DFT results

According to SevenNet-l3i5 (machine-learned potential), the (010) facet of baddeleyite titanium dioxide (9.7 Å film) has a surface energy of 1.66 J/m². Experiment gives TiO2 (rutile, P42/mnm) a mean surface energy of 2.2 J/m² (calorimetry). According to PET-OMat-S (machine-learned potential), the (110) surface of NbNiSi in F-43m (4.0 Å film) has a surface energy of 1.87 J/m². According to DFT-LDA, the (110) facet of tetragonal intermetallic MnNiZn$_{2}$ in P4/mmm, #123 (5.6 Å film) has a surface energy of 2.02 J/m². At the PET-OMAD-S (machine-learned potential) level, the (100) facet of tetragonal Ga$_{3}$AsSb$_{2}$ in I-4m2, #119 (8.4 Å film) shows a surface energy of 0.53 J/m². At the revPBE level, the (10-10) facet of hexagonal MgCd$_{2}$Se$_{3}$ (magnesium cadmium selenide) in P6$_{3}$mc, #186 (11.3 Å film) (remark: doubtful: it includes the strain energy of another functional's geometry) shows a surface energy of 0.28 J/m². According to PBEsol+U, the (001) facet of cubic nickel oxide (NiO) in Fm-3m, #225 (8.2 Å film) (remark: doubtful: it includes the strain energy of another functional's geometry) has a surface energy of -0.10 J/m². According to GGA-PBE, the (11-20) facet of trigonal NbVN$_{2}$ (niobium vanadium nitride) in P3m1, #156 (6.1 Å film) (remark: doubtful: it includes the strain energy of another functional's geometry) has a surface energy of 1.47 J/m². At the GGA-PBEsol level, the (010) facet of orthorhombic Y$_{2}$Sc$_{3}$N$_{5}$ (yttrium scandium nitride) in Immm, #71 (9.3 Å film) shows a surface energy of 1.15 J/m². At the r²SCAN level, the (010) facet of marcasite-type osmium diphosphide (8.8 Å film) shows a surface energy of 2.03 J/m². At the GGA-PBEsol level, the (100) facet of tetragonal cobalt(II) fluoride (CoF$_{2}$) in P4$_{2}$/mnm, #136 (11.5 Å film) shows a surface energy of 0.67 J/m². At the GGA-PBEsol level, the (010) facet of orthorhombic tin monosulfide (SnS) in Pnma, #62 (6.0 Å film) shows a surface energy of 0.49 J/m². At the GGA-PBEsol level, the (111) facet of fluorite-type cobalt disilicide in Fm-3m, #225 (15.3 Å film) shows a surface energy of 1.71 J/m².